Simulation summary

RPBE run on W GB diffusion in fcc Rh (along the Σ7 (321)[-111] symmetric tilt GB) (remark: the same calculation in r2SCAN missed its lab check) finished: migration barrier of the pair of substitutional W and a vacancy on Rh sites (along [-111]) = 1.00 eV, migration barrier of the pair of substitutional W and a vacancy on Rh sites (along [1-45]) = 1.00 eV